Calculated properties

When the gas-phase dissociative electron attachment e⁻ + Mg(OH)(OiPr) → Mg(OiPr) + OH⁻ is calculated with B2GP-PLYP-D3(BJ)//ωB97X-D3(BJ) (remark: not checked against measurements), the thermochemical threshold energy at 0 K is 2.84 eV.
When the aqueous half-reaction [Cu(N2H4)(H2O)5]²⁺ + e⁻ ⇌ [Cu(N2H4)(H2O)3]⁺ + 2 H2O (ligand, in any protonation state: hydrazine) is calculated with PBE0-D3(BJ)/SMD//B3LYP-D4 with 12 explicit outer waters (remark: the method's mean absolute error on like measurements is 0.19 V), the standard reduction potential vs SHE is 0.36 V.
When an O atom (bonded to 1 Ga and 3 Zn at 1.85 to 2.25 Å) in amorphous oxide with a metal composition of In:Ga:Zn = 1:3:2 (no defects, quench #4) is calculated with HSE06 on r²SCAN geometries (remark: such values missed their lab check; a learned potential made the glass), the quadrupole coupling C_Q of ¹⁷O is -1.84 MHz.
When a Zn atom (bonded to 4 O; to 5 O without the defect; 2.51 Å from the defect) at an O vacancy (charge +2; the missing O was bonded to 2 In, 1 Ga and 1 Zn; nearest metals In at 2.4 Å, In at 2.5 Å, Zn at 2.5 Å, Ga at 2.9 Å and Ga at 3.4 Å) in amorphous InGaZnO4 quenched at 3 K/ps is calculated with HSE06 on r²SCAN geometries (remark: such values missed their lab check; a learned potential made the glass), the quadrupole coupling C_Q of ⁶⁷Zn is 31.2 MHz.
We ran rev-vdW-DF2 on a 3-layer H-MoTe2 slab in the AbA/CaC/AbA configuration (anion positions in capital letters, lowest atomic plane first) (remark: not checked against measurements) and found that its mean electrostatic potential at layer 2's atoms minus layer 1's (from the bottom) is 62.7 mV and its mean electrostatic potential at layer 3's atoms minus layer 2's (from the bottom) is -62.7 mV.
We ran harmonic transition-state theory on rev-vdW-DF2 on splitting of chemisorbed CHNH2 into adsorbed CNH2 and a hydrogen adatom on Si-terminated WSi2(112) with the tetragonal structure (remark: this method missed its lab check on barriers) and found that its log10 of the backward rate constant in s⁻¹ (300 °C, per site at unit coverages) is 3.8.
When the reaction Zn(CH3COO)* + F* → Zn vacancy + ZnF(CH3COO)(g) at a top Zn atom (originally bonded to 4 F and 1 O) on fluorinated wz-ZnO(10-10), 11.9 F nm⁻² (cell area 1.34 nm²) is calculated with RPBE//r²SCAN+rVV10 (remark: not checked against measurements; the surface is metastable, as it has a lower form), the desorption energy of the etch product is 0.94 eV.
We ran optB88-vdW//r²SCAN+rVV10 on bis(diethylamino)silane adsorbed on a full inhibitor layer of (dimethylamino)trimethylsilane (bound by SiMe3(NMe2) + H* → SiC3H9* + C2H7N; 0.7 per nm²) on methyl-terminated amorphous SiO2 with residual OH (2.8 Si-CH3 and 1.4 OH per nm²), a model of SiOCH (supercell area of 1.45 nm²) (remark: not checked against measurements; one patch of a glass that a learned potential made; the slab may have a lower form) and found that its molecular adsorption energy (negative if bound) is -1.07 eV.